DFT results

SbAsS₃ in P2₁/c was studied in r²SCAN, where its ρ_calc equals 3.57 g cm⁻³, its energy relative to the most stable decomposition products equals 17 meV per atom and its cohesion energy equals 3.07 eV atom⁻¹. Measurements on it find a density of 3.92 g/cm³ (getchellite).
CuB₂O₄ in R-3 was studied in r2SCAN+U, where its ρ_calc equals 4.26 g cm⁻³ and its energy relative to the most stable decomposition products equals 155 meV per atom. When CuB2O4 (tetragonal, I-42d) is measured, the density is 3.859 g/cm³.
Within r²SCAN, TbTiTaN₄ in P4/nmm is found to have a ρ_calc of 8.56 g cm⁻³, an energy relative to the most stable decomposition products of 75 meV per atom and an electronic density of states at the Fermi level N(EF) of 0.14 per eV per atom.
FeSc₂TaS₆ in P312 was studied in r2SCAN+rVV10, where its ρ_calc equals 4.43 g cm⁻³, its cohesion energy equals 5.50 eV atom⁻¹ and its electronic density of states at the Fermi level N(EF) equals 0.364 per eV per atom.
Within r2SCAN+rVV10, Co₅Al₂Te₃ in P-3m1 is found to have a ρ_calc of 7.46 g cm⁻³, an energy relative to the most stable decomposition products of 62 meV per atom, a cohesion energy of 4.23 eV atom⁻¹ and an electronic density of states at the Fermi level N(EF) of 0.48 per eV per atom.
Ru₂WO₇ in Pc was studied in r2SCAN+rVV10, where its ρ_calc equals 7.56 g cm⁻³, its energy relative to the most stable decomposition products equals 41 meV per atom, its cohesion energy equals 5.81 eV atom⁻¹ and its electronic density of states at the Fermi level N(EF) equals 0.24 per eV per atom.
Within r²SCAN, YTiN₂ in P6₃/mmc is found to have a ρ_calc of 5.77 g cm⁻³, an energy relative to the most stable decomposition products of 249 meV per atom, a cohesion energy of 6.30 eV atom⁻¹ and an electronic density of states at the Fermi level N(EF) of 0.28 per eV per atom.
Within r2SCAN+U, Cd₃Co₃Fe₂O₁₂ in Ia-3d is found to have a ρ_calc of 5.89 g cm⁻³ and an energy relative to the most stable decomposition products of 98 meV per atom.
ZrN in P6₃/mmc was studied in GGA-PBEsol, where its ρ_calc equals 7.12 g cm⁻³, its energy relative to the most stable decomposition products equals 375 meV per atom and its electronic density of states at the Fermi level N(EF) equals 0.35 per eV per atom. In the lab, ZrN (cubic, Fm-3m) shows a density of 7.32 g/cm³ (293 K).
Co₂Cu₃ in R-3m was studied in r²SCAN, where its ρ_calc equals 9.19 g cm⁻³, its cohesion energy equals 4.17 eV atom⁻¹ and its electronic density of states at the Fermi level N(EF) equals 0.434 per eV per atom.
YCo3Ag3 in Cmcm was studied in r²SCAN, where its ρ_calc equals 8.60 g cm⁻³, its energy relative to the most stable decomposition products equals 69 meV per atom, its cohesion energy equals 3.92 eV atom⁻¹ and its electronic density of states at the Fermi level N(EF) equals 0.50 per eV per atom.
Within r²SCAN, YIn₃O₆ in Pcca is found to have a ρ_calc of 6.48 g cm⁻³, an energy relative to the most stable decomposition products of 23 meV per atom and a cohesion energy of 5.17 eV atom⁻¹.
Within r²SCAN, SrCuAsF₇ in P2₁/c is found to have a ρ_calc of 3.86 g cm⁻³, an energy relative to the most stable decomposition products of 25 meV per atom and a cohesion energy of 4.19 eV atom⁻¹.
Within r²SCAN, Ba₃RuP₃ in P-1 is found to have a ρ_calc of 4.75 g cm⁻³, an energy relative to the most stable decomposition products of 80 meV per atom, a cohesion energy of 4.35 eV atom⁻¹ and an electronic density of states at the Fermi level N(EF) of 0.12 per eV per atom.
Within r²SCAN, LiAgFeNbO₅ in Cmc2₁ is found to have a ρ_calc of 5.22 g cm⁻³, an energy relative to the most stable decomposition products of 58 meV per atom and a cohesion energy of 5.30 eV atom⁻¹.
Within r²SCAN, LiAlH₄ in P2/c is found to have a ρ_calc of 1.25 g cm⁻³ and a cohesion energy of 2.64 eV atom⁻¹. Measurements on LiAlH4 (P21/c) find a cohesive energy of 1472.7 kJ/mol (298 K). Measurements on LiAlH4 (monoclinic, P21/c) find a density of 0.917 g/cm³.
Within r2SCAN+rVV10, LiCl in F-43m is found to have a ρ_calc of 1.75 g cm⁻³, an energy relative to the most stable decomposition products of 23 meV per atom and a cohesion energy of 3.57 eV atom⁻¹. In the lab, LiCl (NaCl type, Fm-3m) shows a cohesive energy of 3.58 eV per atom. In the lab, LiCl (rock-salt, Fm-3m) shows a density of 2.07 g/cm³.
NiS in P-3m1 was studied in r2SCAN+rVV10, where its ρ_calc equals 4.70 g cm⁻³, its cohesion energy equals 4.38 eV atom⁻¹ and its electronic density of states at the Fermi level N(EF) equals 0.831 per eV per atom. In experiments on NiS (millerite, R3m), the density is 5.36 g/cm³ and the cohesive energy is 4.12 eV per atom.
YAl₃Se₆ in C2/c was studied in r2SCAN+rVV10, where its ρ_calc equals 4.21 g cm⁻³, its energy relative to the most stable decomposition products equals 39 meV per atom and its cohesion energy equals 4.43 eV atom⁻¹.
Within r²SCAN, ordered Rb₀.₅Li₀.₅Cl in Cmcm is found to have a ρ_calc of 2.53 g cm⁻³, an energy relative to the most stable decomposition products of -4 meV per atom and a cohesion energy of 3.39 eV atom⁻¹.
Co₃Si in P6₃/mmc was studied in r²SCAN, where its ρ_calc equals 8.03 g cm⁻³, its energy relative to the most stable decomposition products equals 96 meV per atom, its cohesion energy equals 4.86 eV atom⁻¹ and its electronic density of states at the Fermi level N(EF) equals 0.57 per eV per atom.
ScSbSe₂ in P2₁/m was studied in r2SCAN+rVV10, where its ρ_calc equals 4.90 g cm⁻³, its energy relative to the most stable decomposition products equals 47 meV per atom and its cohesion energy equals 4.35 eV atom⁻¹.
Mn₂MoGe in Fm-3m (ISPIN = 1) was studied in r²SCAN, where its ρ_calc equals 9.36 g cm⁻³, its cohesion energy equals 3.86 eV atom⁻¹ and its electronic density of states at the Fermi level N(EF) equals 0.331 per eV per atom.
Within r2SCAN+rVV10, IrSF in R-3m is found to have a ρ_calc of 8.54 g cm⁻³, an energy relative to the most stable decomposition products of 34 meV per atom and a cohesion energy of 4.82 eV atom⁻¹.